C8H28F10N4O2Ti2 [P21/c] by HSE (remark: not the ground state) -> net moment 0.00 μB/atom
MoRb2OCl5 [I4mm], ε_biax = -1% in the (110) plane by LDA -> net moment 0.11 μB/atom
MgCrF5 [C2/c], spins up-up-down-down by r²SCAN -> net moment 0.00 μB/atom
Pd4Mn3Fe2 [C2/m] by GGA-PBEsol (remark: not the ground state) -> net moment 1.99 μB/atom
PuSe2 [P4/nmm], ε_biax = +1.5% in the (001) plane by M06-SX -> net moment 1.65 μB/atom
Pb4Fe4LaCa [P4/mmm] by AM05 -> net moment 1.07 μB/atom
BiRhBaO6 [P-31c] by r²SCAN -> net moment 0.22 μB/atom
RuAgCo [Pmm2] by r²SCAN-L -> net moment 0.69 μB/atom
Cu2AgNi3 [P3m1] by PBEsol+SOC -> net moment 0.20 μB/atom
Co2Np [Fd-3m], +2.25% (001) biaxial strain, out-of-plane dimension fixed by LDA -> net moment 0.65 μB/atom
SnMnTl2Te4 [I-42m], ε_biax = +2% in the (001) plane by r²SCAN -> net moment 0.00 μB/atom
PdPtNi6 [Fm-3m] by r²SCAN -> net moment 0.70 μB/atom